Simulation summary

Formula; Case; Functional; Remark; Minimum pseudocubic lattice parameter [angstrom]; Pseudocubic lattice parameter b_pc, with a_pc ≤ b_pc ≤ c_pc [angstrom]; max(a_pc, b_pc, c_pc) [angstrom]
Hf₀.₅Zr₀.₅O₂ with the antipolar Pbca structure; clamped to the polar phase's (111) plane at -3% biaxial strain, in its own lowest orientation, one quasi-random Hf16Zr16O64 cell; LDA; not checked against measurements; 4.923; 4.963; 5.132
La-substituted m-phase Hf₀.₅Zr₀.₅O₂ (P21/c) with a La cation fraction of 6.25% and a compensating O-vacancy fraction of 1.56%; clamped to the polar phase's (001) plane at +1% biaxial strain, in its own lowest orientation, one quasi-random Hf15Zr15La2O63 cell; r2SCAN+rVV10; not checked against measurements; 5.117; 5.238; 5.334
monoclinic (P21/c) HfO2 with Y on 6.25% of the cation sites, Sc on 6.25% of the cation sites and compensating vacancies on 3.12% of the O sites; stress-free, one quasi-random Hf28Y2Sc2O62 cell; r2SCAN; not checked against measurements; 5.152; 5.181; 5.305
antipolar orthorhombic (Pbca) ZrO2 with Gd on 12.5% of the cation sites and Nb on 12.5% of the cation sites; stress-free, one quasi-random Zr24Gd4Nb4O64 cell; LDA; not checked against measurements; 5.009; 5.056; 5.223
La-substituted m-phase Hf₀.₇₅Zr₀.₂₅O₂ (P21/c) with a La cation fraction of 12.5% and a compensating O-vacancy fraction of 3.12%; stress-free, one quasi-random Hf21Zr7La4O62 cell; PBEsol; not checked against measurements; 5.187; 5.233; 5.333
antipolar Pbca polymorph of HfO₂ co-substituted with lanthanum (6.25% of metal sites) and aluminum (6.25% of metal sites) and compensated by oxygen vacancies (3.12% of oxygen sites); stress-free, one quasi-random Hf28La2Al2O62 cell; r2SCAN+rVV10; not checked against measurements; 5.027; 5.096; 5.187
non-polar orthorhombic (Pbcn) HfO2 with Sc on 12.5% of the cation sites and Ta on 12.5% of the cation sites; stress-free, one quasi-random Hf24Sc4Ta4O64 cell; r2SCAN; not checked against measurements; 4.874; 5.205; 5.730
antipolar o-ZrO₂ (Pbca) doped with 6.25 cat.% Ga and with F on 3.12% of the anion sites; stress-free, one quasi-random Zr30Ga2O62F2 cell; PBEsol; not checked against measurements; 5.008; 5.070; 5.236
monoclinic (P21/c) ZrO2 with Mg on 3.12% of the cation sites and compensating vacancies on 1.56% of the O sites; clamped to the polar phase's (001) plane at +1% biaxial strain, in its own lowest orientation, one quasi-random Zr31MgO63 cell; LDA; not checked against measurements; 5.064; 5.203; 5.255
yttrium-doped tetragonal HfO₂ (space group P42/nmc) with Y on 12.5% of its cation sites and compensating vacancies on 3.12% of its O sites; clamped to the polar phase's (111) plane at 0% biaxial strain, in its own lowest orientation, one quasi-random Hf28Y4O62 cell; LDA; "not checked against measurements; the tetragonal cell is distorted, and is tetragonal only on average"; 5.065; 5.068; 5.074
erbium-doped tetragonal HfO₂ (space group P42/nmc) with Er on 12.5% of its cation sites and compensating vacancies on 3.12% of its O sites; stress-free, one quasi-random Hf28Er4O62 cell; HSE06; "not checked against measurements; the tetragonal cell is distorted, and is tetragonal only on average"; 5.111; 5.113; 5.139
zinc-doped tetragonal ZrO₂ (space group P42/nmc) with Zn on 3.12% of its cation sites and compensating vacancies on 1.56% of its O sites; clamped to the polar phase's (111) plane at +2% biaxial strain, in its own lowest orientation, one quasi-random Zr31ZnO63 cell; PBEsol; "not checked against measurements; the tetragonal cell is distorted, and is tetragonal only on average"; 5.094; 5.111; 5.221
tetragonal (P42/nmc) ZrO2 with Sr on 3.12% of the cation sites and compensating vacancies on 1.56% of the O sites; clamped to the polar phase's (111) plane at -3% biaxial strain, in its own lowest orientation, one quasi-random Zr31SrO63 cell; r2SCAN+rVV10; "not checked against measurements; the tetragonal cell is distorted, and is tetragonal only on average"; 5.125; 5.129; 5.274
Be-substituted m-phase HfO₂ (P21/c) with a Be cation fraction of 3.12% and a compensating O-vacancy fraction of 1.56%; stress-free, one quasi-random Hf31BeO63 cell; PBEsol; not checked against measurements; 5.088; 5.170; 5.275
beryllium-doped tetragonal Hf₀.₅Zr₀.₅O₂ (space group P42/nmc) with Be on 9.38% of its cation sites and compensating vacancies on 4.69% of its O sites; stress-free, one quasi-random Zr15Hf14Be3O61 cell; PBEsol; not checked against measurements; 5.038; 5.050; 5.151
monoclinic (P21/c) ZrO2 with Y on 6.25% of the cation sites and compensating vacancies on 1.56% of the O sites; clamped to the polar phase's (001) plane at -1% biaxial strain, in its own lowest orientation, one quasi-random Zr30Y2O63 cell; r2SCAN+rVV10; not checked against measurements; 5.026; 5.228; 5.352
monoclinic (P21/c) HfO2 with Ca on 3.12% of the cation sites and compensating vacancies on 1.56% of the O sites; clamped to the polar phase's (001) plane at +3% biaxial strain, in its own lowest orientation, one quasi-random Hf31CaO63 cell; r2SCAN; not checked against measurements; 5.100; 5.185; 5.409
polar orthorhombic (Pca21) HfO2 with Ce on 6.25% of the cation sites; clamped to the polar phase's (001) plane at -3% biaxial strain, in its own lowest orientation, one quasi-random Hf30Ce2O64 cell; r2SCAN+rVV10; not checked against measurements; 4.895; 5.094; 5.310
antipolar Pbca polymorph of ZrO₂ co-substituted with lanthanum (6.25% of metal sites) and yttrium (6.25% of metal sites) and compensated by oxygen vacancies (3.12% of oxygen sites); stress-free, one quasi-random Zr28La2Y2O62 cell; PBEsol; not checked against measurements; 5.125; 5.137; 5.250
Y,Ce-codoped t-Hf₀.₅Zr₀.₅O₂ (P42/nmc) with 6.25% Y and 3.12% Ce on the cation sublattice and 1.56% of O sites vacant for charge compensation; stress-free, one quasi-random Zr15Hf14Y2CeO63 cell; r2SCAN+rVV10; -; 5.096; 5.112; 5.171
Y,Ti-codoped t-ZrO₂ (P42/nmc) with 6.25% Y and 3.12% Ti on the cation sublattice and 1.56% of O sites vacant for charge compensation; stress-free, one quasi-random Zr29Y2TiO63 cell; r2SCAN; not checked against measurements; 5.109; 5.109; 5.196
antipolar orthorhombic (Pbca) ZrO2 with Ca on 3.12% of the cation sites and compensating vacancies on 1.56% of the O sites; clamped to the polar phase's (111) plane at +3% biaxial strain, in its own lowest orientation, one quasi-random Zr31CaO63 cell; r2SCAN; not checked against measurements; 5.135; 5.170; 5.346
Zr:HfO₂ in the monoclinic P21/c structure at 50% cation substitution, the dopants filling consecutive adjacent cation planes normal to the polar phase's c axis; stress-free, Hf16Zr16O64 cell; r2SCAN; -; 5.135; 5.201; 5.314
monoclinic (P21/c) Hf0.5Zr0.5O2 with Yb on 18.8% of the cation sites and compensating vacancies on 4.69% of the O sites; stress-free, one quasi-random Hf13Zr13Yb6O61 cell; r2SCAN; "not checked against measurements; the monoclinic phase is strongly distorted"; 5.194; 5.200; 5.339
noncentrosymmetric orthorhombic Pca2₁ polymorph of HfO₂; clamped to the polar phase's (111) plane at -1% biaxial strain, in its own lowest orientation; r2SCAN; not checked against measurements; 5.011; 5.043; 5.222
monoclinic (P21/c) HfO2 with N on 1.56% of the anion sites and F on 1.56% of the anion sites; stress-free, Hf32O62NF cell; r2SCAN; not checked against measurements; 5.122; 5.180; 5.301
monoclinic (P21/c) Hf0.5Zr0.5O2 with Mg on 3.12% of the cation sites and compensating vacancies on 1.56% of the O sites; clamped to the polar phase's (111) plane at -1% biaxial strain, in its own lowest orientation, one quasi-random Zr16Hf15MgO63 cell; PBEsol; "not checked against measurements; the monoclinic phase is strongly distorted"; 5.053; 5.161; 5.359
cation-anion co-doped m-Hf₀.₅Zr₀.₅O₂ (P21/c), Sc on 6.25% of cation sites, F on 3.12% of anion sites; stress-free, one quasi-random Hf15Zr15Sc2O62F2 cell; HSE06; not checked against measurements; 5.142; 5.178; 5.313
lanthanum-doped tetragonal Hf₀.₅Zr₀.₅O₂ (space group P42/nmc) with La on 12.5% of its cation sites and compensating vacancies on 3.12% of its O sites; clamped to the polar phase's (111) plane at 0% biaxial strain, in its own lowest orientation, one quasi-random Hf14Zr14La4O62 cell; r2SCAN; "not checked against measurements; the tetragonal cell is distorted, and is tetragonal only on average"; 5.181; 5.186; 5.197
ZrO₂ with the antipolar Pbca structure; clamped to the polar phase's (001) plane at -3% biaxial strain, in its own lowest orientation; r2SCAN; not checked against measurements; 4.920; 5.127; 5.312
monoclinic (P21/c) Hf0.75Zr0.25O2 with Sc on 6.25% of the cation sites and compensating vacancies on 1.56% of the O sites; stress-free, one quasi-random Hf23Zr7Sc2O63 cell; LDA; not checked against measurements; 5.064; 5.141; 5.222
antipolar orthorhombic (Pbca) HfO2 with Si on 6.25% of the cation sites; clamped to the polar phase's (111) plane at +2% biaxial strain, in its own lowest orientation, one quasi-random Hf30Si2O64 cell; LDA; not checked against measurements; 4.992; 5.025; 5.189